compound	symmetry	functional	largest atomic moment [μB]	magnetisation [T]	lead of parallel spins over the best other order [meV per magnetic atom]
HgFe2O4	Fd-3m	r2SCAN+U	4.01	0.00	-29
monoclinic Na4CrSbO6	C2	r2SCAN+U	2.49	0.00	-2